Computed values

Within GFN1-xTB (tight binding), SiGe3 (Cc) is found to have a density of states within about 0.4 eV of the Fermi level of 0.175 states/eV per atom and an energy of mixing from Si and Ge in the Ia-3 structure of -43.01 meV/atom.
Nb(Zr) (next to 3 C and 3 N) in ScZr2CN2 (P3m1, #156) (25% Nb doping) was studied in PBEsol+SOC, where its density of states within about 0.4 eV of the Fermi level equals 0.245 states/eV per atom.
Se(C) in Hf4C3N (Pm-3m, #221) (1 in every 12 substituted) was studied in WC (remark: doubtful: the k-mesh, or the interpolation on it, may be too coarse), where its density of states within about 0.4 eV of the Fermi level equals 0.198 states/eV per atom.
Sb substituting for As in Cu3AsSe4 (I-42m) (1 in 4) was studied in DFT (r2SCAN), where its density of states within about 0.4 eV of the Fermi level equals 0.351 states/eV per atom.
Within DFT (r2SCAN), Pt3Se2Te4 (Cm, #8) is found to have a density of states within about 0.4 eV of the Fermi level of 0.280 states/eV per atom.
Bi(Te) (next to 3 Sc) in ScGeSbTe4 (R3m, #160) (1 in every 16 substituted) was studied in rev-vdW-DF2 (remark: doubtful), where its density of states within about 0.4 eV of the Fermi level equals 0.177 states/eV per atom.
Cl(S) (site 1 of 3) in NbSn2S6 (P-3m1, #164) (1 in every 24 substituted) was studied in DFT (r2SCAN), where its density of states within about 0.4 eV of the Fermi level equals 0.349 states/eV per atom.
Within DFT (PBE), Sb(In) in InPbTe2 (R-3m, #166) (1 in every 7 substituted) (remark: doubtful) is found to have a density of states within about 0.4 eV of the Fermi level of 0.413 states/eV per atom.